First-principles data

According to HSE, copper metavanadate (P-1) has a cutoff MFP giving half of the total lattice thermal conductivity at 300 K by the BTE with the HSE06 hybrid functional of 4.8 nm, a relative weight of the four-phonon channel in the scattering of phonons that carry heat, from HSE06-based Boltzmann transport at 300 K of 22.6 % and a HSE06 gain in phonon thermal conductivity at 300 K on removing isotope scattering of 0.2 %.
According to HSE, CuPdSbS3 (P212121) has a calculated minimum direct band gap of 1.34 eV.